Simulation summary

We ran DFT-r2SCAN on an aluminum-on-indium substitution (Al_In) in In1 N6 Sc3 Y2 [P4mm] (site fraction 1/4) and found that its ΔE_sub is -1.88 eV.
We ran DFT-PBEsol on Si substituting for Zn (site 2 of 5) in ZnS [Cm] (1 in 15) (remark: doubtful: this method may have relaxed the cell to another structure than the given one) and found that its ΔE_sub is 2.90 eV.
When Ga substituting for Cd (site 2 of 5) in Cd5Zn3S8 [P3m1] (1 in 15) is calculated with MS-PBEl (remark: doubtful: it includes the strain energy of another functional's geometry), the ΔE_sub is 0.88 eV.
We ran DFT-HSE06 on a rhenium-on-silicon substitution (Re_Si) in beta-MoSi₂ [P6₂22] (site fraction 1/18) and found that its ΔE_sub is 3.64 eV.
When a tungsten-on-titanium substitution (W_Ti) (site 1 of 3) in C4 Si2 Ta1 Ti5 [P3̄m1] (site fraction 1/20) is calculated with DFT-HSE06 (remark: doubtful: it includes the strain energy of another functional's geometry), the ΔE_sub is 1.53 eV.
When a cadmium-on-copper substitution (Cd_Cu) in Cu1 F6 Y1 [R3̄] (site fraction 1/4) is calculated with DFT-r2SCAN, the ΔE_sub is 0.49 eV.
When a palladium-on-gold substitution (Pd_Au) in Au1 Rh2 Y5 [Fmmm] (site fraction 1/4) is calculated with PET-OMAD-S (machine-learned potential), the ΔE_sub is 0.13 eV.
We ran DFT-r2SCAN on an iodine-on-selenium substitution (I_Se) (3-fold site) in Ge1 Se4 Sr2 [Ama2] (site fraction 1/16) and found that its ΔE_sub is 0.76 eV.
We ran DFT-r2SCAN on a gallium-on-aluminum substitution (Ga_Al) (9-fold site) in Al5 Pd1 [I4/mcm] (site fraction 1/40) and found that its ΔE_sub is 0.04 eV.
When a beryllium-on-germanium substitution (Be_Ge) in thortveitite-type Sc₂Ge₂O₇ [C2/m] (site fraction 1/6) is calculated with DFT-PBEsol, the ΔE_sub is 2.78 eV.
We ran DFT-PBEsol on a cadmium-on-rhodium substitution (Cd_Rh) in Rh3 W1 [P6₃/mmc] (site fraction 1/18) and found that its ΔE_sub is 1.68 eV.
When a tin-on-aluminum substitution (Sn_Al) in Al1 H6 I1 O4 [C2/c] (site fraction 1/4) is calculated with MACE-MPA-0+D3(BJ) (machine-learned potential), the ΔE_sub is 4.79 eV.
When a zinc-on-cobalt substitution (Zn_Co) in Al3 Co2 [I4/mmm] (site fraction 1/10) is calculated with mBEEF (remark: doubtful: it includes the strain energy of another functional's geometry), the ΔE_sub is 1.93 eV.
When a palladium-on-beryllium substitution (Pd_Be) in orthorhombic BeSiN₂ (site fraction 1/8) is calculated with r²SCAN-L (remark: doubtful: it includes the strain energy of another functional's geometry), the ΔE_sub is 6.65 eV.
We ran DFT (LDA) on a phosphorus-on-nitrogen substitution (P_N) in Al3 N1 Zr5 [P6₃/mcm] (site fraction 1/4) (remark: doubtful: it includes the strain energy of another functional's geometry) and found that its ΔE_sub is 2.26 eV.
When Na substituting for Sr in Sr2Pt3Sn [R-3m] (1 in 8) is calculated with DFT-r2SCAN, the ΔE_sub is 0.79 eV.
We ran optB88-vdW on a chlorine-on-bromine substitution (Cl_Br) in Ba3 Br1 In1 Se4 [Fmmm] (site fraction 1/4) (remark: doubtful: it includes the strain energy of another functional's geometry) and found that its ΔE_sub is -0.38 eV.
We ran DFT-r2SCAN on Mg substituting for Zn in Cu6ZnO8 [Fm-3m] (1 in 4) and found that its ΔE_sub is -3.01 eV.
When a cobalt-on-nickel substitution (Co_Ni) in La1 N4 Ni1 Zr2 [Cmcm] (site fraction 1/4) is calculated with DFT-r2SCAN, the ΔE_sub is -0.25 eV.
We ran r²SCAN+rVV10 on a cobalt-on-nickel substitution (Co_Ni) (site 3 of 3) in La2 Ni3 P4 [P4̄m2] (site fraction 1/12) and found that its ΔE_sub is 0.64 eV.
We ran DFT-PBEsol on an iron-on-zinc substitution (Fe_Zn) (site 1 of 2) in O8 V2 Zn3 [Cmce] (site fraction 1/6) and found that its ΔE_sub is 1.06 eV.
We ran DFT-r2SCAN on a gallium-on-niobium substitution (Ga_Nb) in D022 NbPd₃ [I4/mmm] (site fraction 1/9) and found that its ΔE_sub is -0.01 eV.
We ran r²SCAN+D3(BJ)-ATM on an arsenic-on-germanium substitution (As_Ge) in Ge2 N2 O1 [Cm] (site fraction 1/12) (remark: doubtful: it includes the strain energy of another functional's geometry) and found that its ΔE_sub is 3.14 eV.
When a nickel-on-palladium substitution (Ni_Pd) (next to 1 In, 6 Pd and 7 Ti) in In1 Pd3 Ti2 [P3̄m1] (site fraction 1/18) is calculated with DFT-PBEsol, the ΔE_sub is 0.33 eV.
We ran SevenNet-0+D3(BJ) (machine-learned potential) on Sb substituting for Si (site 1 of 2) in two-layer pseudowollastonite (CaSiO3) [C2/c] (1 in 6) and found that its ΔE_sub is 6.06 eV.
When Si substituting for Ge in BaNiGe [Pnma] (1 in 8) is calculated with r²SCAN+SOC (remark: doubtful: it includes the strain energy of another functional's geometry), the ΔE_sub is 0.07 eV.
We ran DFT-r2SCAN on Te substituting for Se (site 1 of 3) in Zn7S4Se3 [R3m] (1 in 9) and found that its ΔE_sub is 0.92 eV.
We ran WC on a titanium-on-palladium substitution (Ti_Pd) (11-fold site) in Ge1 Pd2 [P31m] (site fraction 1/18) (remark: doubtful: it includes the strain energy of another functional's geometry) and found that its ΔE_sub is 0.04 eV.
When a gallium-on-gold substitution (Ga_Au) (next to 4 Ag and 8 Au) in Ag4 Au5 [I4/mmm] (site fraction 1/15) is calculated with DFT-HSE06 (remark: doubtful: it includes the strain energy of another functional's geometry), the ΔE_sub is -0.14 eV.
We ran r²SCAN+SOC on a niobium-on-tantalum substitution (Nb_Ta) (site 3 of 3) in C2 Ta1 V1 [P3] (site fraction 1/9) and found that its ΔE_sub is 0.12 eV.
When a silver-on-platinum substitution (Ag_Pt) in Fe1 Ni9 Pt2 [P4/mmm] (site fraction 1/8) is calculated with r²SCAN+rVV10 (remark: doubtful: it includes the strain energy of another functional's geometry), the ΔE_sub is 1.19 eV.
We ran r²SCAN+SOC on a magnesium-on-scandium substitution (Mg_Sc) (11-fold site) in Pt2 Sc4 Zn1 [R3̄m] (site fraction 1/16) and found that its ΔE_sub is 0.26 eV.